According to GGA-PBE, the (11-20) surface of α-LiAlO2 (R-3m) (4.2 Å film) has a mean distance to the nearest neighbour of 1.862 Å, a distance between the film's outermost nuclei of 2.824 Å and a shortest distance between two atoms of 1.755 Å.
At the GGA-PBE level, a (11-20)-oriented titanium surface (P6/mmm) (4.6 Å slab) shows a mean distance to the nearest neighbour of 2.668 Å, a distance between the film's outermost nuclei of 2.404 Å and a shortest distance between two atoms of 2.648 Å.
According to r²SCAN, a (100)-oriented TaAsP surface (C2/m) (4.0 Å slab) has a mean distance to the nearest neighbour of 2.508 Å, a distance between the film's outermost nuclei of 3.094 Å and a shortest distance between two atoms of 2.432 Å.
According to LDA, the (11-20) surface of HfZrN2 (P-6m2) (4.7 Å film) has a mean distance to the nearest neighbour of 2.089 Å, a distance between the film's outermost nuclei of 3.014 Å and a shortest distance between two atoms of 2.035 Å.